Calculated properties

At the HSE06 hybrid DFT level, O on N's site next to Ti on Al's site in wurtzite AlN in P63mc (charge +1, spin 1/2, about Cs symmetry) shows a total aluminum spin population of 0.04 electrons, a total nitrogen spin population of 0.04 electrons, a total oxygen spin population of 0.03 electrons and a total titanium spin population of 0.89 electrons.

At the r2SCAN on HSE06 geometries level, Ni on Al's site in alpha-Al2O3 in R-3c (charge -2, spin 1/2, about C1 symmetry) shows a total aluminum spin population of 0.00 electrons, a total nickel spin population of 0.93 electrons and a total oxygen spin population of 0.07 electrons.